First-principles data

Task: estimate the HSE06 result for sodium incorporated on the aluminum sublattice in InAl₇N₈ (Cm) (atomically ordered alloy, substitution at the 2a Wyckoff site, 4 neighbouring N atoms, average site–N distance 1.91 Å).
Answer: distance from the Na atom to its nearest neighbour, N (charge 0) 2.21 Å and displacement of the Na atom from the lattice site (charge 0) 0.03 Å